First-principles data

Compound & Space group & Case & Method & Remark & Result \\
\hline
monoclinic Hf$_{0.5}$Zr$_{0.5}$O$_2$, space group P21/c, doped with boron (6.25% of cation sites) and containing 1.56% compensating oxygen vacancies & - & stress-free, Hf$_{15}$Zr$_{15}$B$_2$O$_{63}$ SQS supercell, one configuration & DFT-LDA & not checked against measurements & total energy relative to the ferroelectric orthorhombic phase (Pca21) -44.6 meV per formula unit \\
hexagonal MoP & P-6m2 & unsupported (0001) film with a thickness of 0.8 nm, made, 5 atomic layers thick, Mo-terminated top and bottom, top side covered with 5.5 ordered F adatoms per nm² & PBEsol on rescaled r2SCAN geometries & not checked against measurements & [E(slab + n F) − E(slab) − (n/2) E(F$_2$)]/n without ZPE -4.15 eV \\
Co at the coincidence interface of Cu(111) with bcc Ta(110) & - & areal solute density 1/0.78 nm⁻², commensurate 14:10 surface cells, θ = 10.2°, ε(Ta) = 3.1%, -2.7% & RPBE & the same calculation in r2SCAN missed its lab check; an idealized interface, with no sites tried inside the Ta; the conductor would break within itself first & effect of solute on work of separation, per solute atom, Rice-Wang (positive = cohesion-enhancing, negative = embrittling), Ta-side fracture surface carrying the solute -0.13 eV \\
initially bare wurtzite ZnO(10-10), after replacing 6.0 O per nm² by 2 Br each & - & 1.34 nm² cell & r2SCAN+rVV10 & from a provisional projection & average ICOHP of the Br-Zn bonds for added Br coordinated to 2 Zn -1.70 eV; mean ICOBI per Br–Zn bond, added Br with 2 Zn neighbors 0.27 \\
amorphous Ga$_2$O$_3$ (a-Ga$_2$O$_3$) & - & O atom (bonded to 4 Ga; 2.66 Å from the defect) at an O vacancy holding two H (charge 0; as two H on metals; the missing O was bonded to 3 Ga; nearest metals Ga at 1.7 Å, Ga at 1.9 Å, Ga at 2.1 Å, Ga at 2.9 Å and Ga at 3.2 Å) & HSE06 on r2SCAN geometries & such values missed their lab check; a learned potential made the glass & ¹⁷O quadrupole coupling constant (C_Q) 3.38 MHz \\
amorphous InGaZnO$_4$ (a-InGaZnO$_4$) & - & Ga atom (neighbours O at 1.86, 1.89, 1.89, 1.98 and 2.18 Å; nearest metal Zn at 2.91 Å; 4.01 Å from the defect) at interstitial H (charge 0; as H on metal; nearest metals Zn at 1.7 Å, Ga at 2.4 Å, In at 2.7 Å, Zn at 2.8 Å and Ga at 2.9 Å) & HSE06 on r2SCAN geometries & a learned potential made the glass; the structure isn't a minimum in HSE06; this form is never the stable one in HSE06 & spin-up minus spin-down s-electron count in the atomic PAW sphere -0.001 electrons; p-orbital spin population in the atom's PAW sphere 0.001 electrons; spin-up minus spin-down d occupation in the atom's PAW sphere 0.001 electrons \\
interstitial H near SiO$_2$ on Si-strained Si$_{0.75}$Ge$_{0.25}$(001) & - & site in a-SiO$_2$ at 5.4 Å from interface no. 1, bound to 1 O in the +1 state and to 1 Si in the -1 state & HSE & one site in one model; this method missed its lab check & isotropic HFCC (1H) of the atom with the largest spin population, charge state 0 1455.5 MHz \\
orthorhombic HfO$_4$Zr & Cmmm & arsenic substituting for hafnium (AsHf) & DD-RSH-CAM & this method missed its lab check & transition level (-/+) above E$_v$ 3.52 eV; transition level (-/+) below E$_c$ 2.93 eV \\
monoclinic O$_2$Zr & P2$_1$/c & silicon substituting for zirconium (SiZr), net spin moment: 1 μB for charge +1, 0 μB for charge 0, metastable defect configuration for charge 0 & HSE & it has rearranged away from the named sites; the host also self-traps holes; such energies were too low in their lab check & vertical photoionization energy for hole emission from charge state +1 2.58 eV \\
free pair of neutral rubidium and lutetium atoms & - & lowest electronic state found, relative to the separated-atom limit & scalar-relativistic CCSD(T) & not checked against measurements & interaction energy ΔE$_{int}$ at 0.45 Å 4314.6 eV; interaction energy ΔE$_{int}$ at 0.5 Å 3104.0 eV; interaction energy ΔE$_{int}$ at 0.6 Å 1624.9 eV; interaction energy ΔE$_{int}$ at 0.7 Å 909.8 eV; interaction energy ΔE$_{int}$ at 0.8 Å 546.0 eV; interaction energy ΔE$_{int}$ at 0.9 Å 341.6 eV \\
β-Si3N4(0001) with 6.0 NH2 and 6.0 NH per nm² & - & etch step (*N)2(*NH)Si(CF3) + H2O(g) → (*N)2Si(CF3)(OH) + *NH2 (H2O breaking the Si-N back bond (to *NH)), 1.50 nm² cell & HSE06-D3(BJ)//r2SCAN+rVV10 & r2SCAN+rVV10 missed its lab check on barriers & activation barrier relative to the adsorbed state 2.28 eV; apparent activation barrier relative to the separated reactants 1.82 eV; E$_a$,rev (from an intermediate) 0.65 eV \\
hexagonal Ru & P6$_3$/mmc & S substituting for Ru at the unstable stacking fault for 1/3[-12-10] slip on (10-10) & PBEsol on r2SCAN geometries & not checked against measurements; a lower structure may be missing & segregation energy at the site closest to the fault plane (negative = bound) -0.905 eV; segregation energy at the lowest-energy site near the fault (negative = bound) -0.976 eV \\
O vacancy near the SiO$_2$/Si$_{0.5}$Ge$_{0.5}$(001) interface, with Si$_{0.5}$Ge$_{0.5}$ strained to Si & - & 0.7 Å deep in amorphous SiO$_2$ from interface 2, site coordinated to 2 Si, E$_F$ = 0 measured from the Si$_{0.5}$Ge$_{0.5}$ VBM, molecular O$_2$ reference & HISS & one site in one model; not checked against measurements & ΔH$_f$ (q = +2) 8.22 eV; ΔH$_f$ (q = +1) 7.82 eV; ΔH$_f$ (q = 0) 6.03 eV \\
reaction Cu(acac)2* + H* → Cu(acac)* + Hacac* on Al-terminated θ-CuAl2(001) & - & Hacac: acetylacetone (enol), acac: acetylacetonate & r2SCAN+rVV10//rev-vdW-DF2 & the same calculation in rev-vdW-DF2 missed its lab check; a bond is so stretched that an adsorbate may be little more than its pieces; the barrier may be far too high, as the path may not begin at the reactant's lowest pose & activation barrier with respect to the separately adsorbed reactants 2.00 eV \\
hydroxylated α-Al$_2$O$_3$(0001) with 15.3 bridging OH/nm², after substitution of 5.1 OH/nm² by F & - & 1.37 nm² supercell & r2SCAN+rVV10 & - & mean net atomic charge (Bader) before modification, surface Al that gains 1 added F neighbours 2.60 e; average Bader charge on surface Al atoms with 1 added F, after surface modification 2.61 e; starting mean length of the surviving Al–O back bonds at surface Al to which 1 added F will be bonded 1.896 angstrom; mean bond distance from surface Al carrying 1 added F to its back-bonded O neighbours, intact bonds, after modification 1.887 angstrom \\
the reaction CH2CH2OH* → CH2CHOH* + H* on Mo(110) & - & - & rev-vdW-DF2 & not checked against measurements & energy of reaction with all species adsorbed separately -0.50 eV \\
hexagonal AlCV$_2$ & P6$_3$/mmc & copper at an interstitial site (Cu$_\text{i}$) & optB86b-vdW on r2SCAN geometries & not checked against measurements & impurity formation energy of Cu with μ_Cu = E$_{bulk}$(Cu) 2.01 eV \\
otherwise bare Si(001)-(2×1) & - & reaction B(C2H5)2* → BC2H5* + H* + C2H4(g) (β-hydride elimination; the group's β H atom goes to a surface Si atom that is two bonds from its site) at the two atoms of one dimer (Si-B(C2H5)2 and Si-H), 2.36 nm² supercell & r2SCAN+rVV10 & the saddle covers only part of the step & E$_{ZPE}$(TS) − E$_{ZPE}$(initial state) -0.20 eV \\
the gas-phase dissociation SnMe3F → SnMe2F + CH3 & - & - & r2SCAN-D4//ωB97X-D3(BJ) & not checked against measurements & D_0 2.67 eV \\
the gas-phase silylation IrCl(CO)3 + SiH4 → Ir(SiH3)(CO)3 + HCl & - & - & transition-state theory with Eckart tunneling on CCSD(T)//ωB97X-D3(BJ) & not checked against measurements; its basis overbinds saddles with such heavy atoms, so the barrier is probably too low & log10 of the high-pressure-limit rate constant (cm³ molecule⁻¹ s⁻¹) at 100 °C -22.9; log10 of the high-pressure-limit rate constant (cm³ molecule⁻¹ s⁻¹) at 200 °C -20.8; log10 of the high-pressure-limit rate constant (cm³ molecule⁻¹ s⁻¹) at 300 °C -19.4; log10 of the high-pressure-limit rate constant (cm³ molecule⁻¹ s⁻¹) at 400 °C -18.4 \\
sublimation In2(CH2SiMe3)4(OSiMe3)2(s) → In2(CH2SiMe3)4(OSiMe3)2(g) (CH2SiMe3 has SMILES C[Si](C)(C)[CH2-]) & - & molecular solid crystallizing in P-1, primitive cell containing 2 formula units & r2SCAN-D4//rev-vdW-DF2 & the same calculation in rev-vdW-DF2 missed its lab check on differences between like compounds & static sublimation energy without vibrational contributions 138.3 kJ/mol; enthalpy of sublimation at 298 K, estimated as the static sublimation energy minus 2RT 133.3 kJ/mol; D4 contribution to ΔE$_{sub}$ (static) 108.3 kJ/mol \\
cubic AsB & F-43m & zinc at an interstitial site (Zn$_\text{i}$), in the q = +2 charge state & r²SCAN & - & diagonal element of the isotropic on-site force-constant matrix of Zn 10.4 eV/Å² \\
non-crystalline Na$_2$Si$_2$O$_5$ & - & reaction Si-O + H2O → Si-OH + H-O of one molecule with one Si-O bond, for cleavage of one typical 1.58 Å bond between the Si under attack (bound to 4 O) and the departing O (bound to 1 Si and 3 Na, at 92°, 108° and 132° to that bond) & PBE0-D3(BJ) on r2SCAN+rVV10 geometries & barely checked against measurements; a learned potential made the glass; other bonds change too; probably about 0.2 eV too low, to judge by coupled cluster on molecules; the search is unsure in glasses with a metal; includes the molecule's move from another atom, where it may react more easily; the attacked bond doesn't fully break & activation energy relative to the molecule's lowest-energy state next to the bond 0.84 eV \\
Cl atom elimination from AlCl(PH3) upon gas-phase electron capture to leave the Al(PH3)⁻ anion & - & - & ωB97M-V//ωB97X-D3(BJ) & not checked against measurements & thermochemical threshold at 0 K 4.83 eV \\
tetragonal P42/nmc Hf$_{0.5}$Zr$_{0.5}$O$_2$ with Er substituting 6.25% of the cation sites and charge-compensating vacancies on 1.56% of the O sites & - & stress-free, Hf$_{15}$Zr$_{15}$Er$_2$O$_{63}$ SQS supercell, one configuration & DFT-LDA & the same calculation in r2SCAN+rVV10 missed its lab check & mean static dielectric constant at fixed strain 38.6; lowest principal static κ at fixed strain 22.7; middle principal static relative permittivity at fixed strain 43.7; largest principal static ε$_r$ at constant strain 49.3 \\
amorphous carbon-doped silicon oxide (SiCOH) with a methyl/Si molar ratio of two thirds (represented by Si$_{27}$C$_{18}$O$_{45}$H$_{54}$) & - & one N2 molecule, most stable location in one simulation box, center-to-nearest-atom distance in undisturbed glass: 2.66 Å, shortest contact: N···H 2.67 Å & r2SCAN+rVV10 & not checked against measurements; the glass is a bond-switching model & incorporation energy relative to the isolated gas species (negative if bound) -0.18 eV; ΔZPE of dissolution 0.03 eV \\
SiO$_2$ on the {0001} faces of 4H-SiC & - & Si atom (bonded to 1 O at 1.61 Å and 3 C at 1.84 to 1.98 Å; 2.2 Å from the defect's centre; 0.2 Å into the 4H-SiC from the interface at the C face (000-1) of 4H-SiC) at interstitial C (charge +2; 2.3 Å into the 4H-SiC from the interface at the C face (000-1) of 4H-SiC) in a stack & HSE06 ΔSCF & atoms' shifts narrowly missed their lab check; one small model of the interface; the frozen core made Si's shifts 12% too large in test molecules & E$_B$(Si 2p, with defect) − E$_B$(Si 2p, same atom without defect) 2.24 eV \\
the gas-phase reaction [ZnF2]2 → 2 ZnF2 & - & - & a collision-limit estimate on r2SCAN-D4//PBE0-D3(BJ) & not checked against measurements & log10(k∞,max/s⁻¹) at 200 °C 2.6; log10(k∞,max/s⁻¹) at 300 °C 5.0; log10(k∞,max/s⁻¹) at 400 °C 6.7 \\
interstitial Cl in the subsurface of Al-terminated RuAl(100) & - & energetically most favourable site up to 2.15 Å into the slab, at 1.4 Cl atoms per square nanometre & RPBE on rescaled rev-vdW-DF2 geometries & the same calculation in rev-vdW-DF2 missed its lab check on pure metals; a host atom moved far off its site & ΔE$_{abs}$(Cl) vs. HCl(g) − ½ H$_2$(g) (< 0 exothermic) 5.42 eV; energy relative to adsorbed Cl 7.10 eV \\
In-doped polar orthorhombic ZrO$_2$ (Pca2₁) with In on 12.5% of cation sites and charge-compensating vacancies on 3.12% of O sites & - & no applied stress, random alloy modelled by one Zr$_{28}$In$_4$O$_{62}$ SQS, single-domain, axis convention: 1 the longest axis, 3 parallel to P on the fluorite-referenced branch & r2SCAN+rVV10 & not checked against measurements & stiffness tensor element c$_{11}$ 326 GPa; stiffness tensor element c$_{22}$ 364 GPa; stiffness tensor element c$_{33}$ 355 GPa; stiffness tensor element c$_{23}$ 127 GPa; stiffness tensor element c$_{13}$ 101 GPa; stiffness tensor element c$_{12}$ 136 GPa \\
gas-phase reaction BH$_3$(CO)⁻ → BH$_2$(CO)⁻ + H & - & - & ωB97M-V//ωB97X-D3(BJ) & not checked against measurements & D(0 K) 2.29 eV \\
breaking of the Si-O bond in a cluster model of SiO$_2$, Si(OSiH$_3$)$_2$(OH)-OSiH$_3$, by aqueous H$_2$O$_2$ along a pathway that preserves the latter's O-O bond & - & 3 extra explicit H2O, [etchant] = 1 M, associative alternative to the lowest pathway found & r2SCAN-D4/SMD//B3LYP-D4 & this method missed its lab check & largest free energy barrier at 25 °C measured from the reactants or any preceding minimum 81.0 kJ/mol \\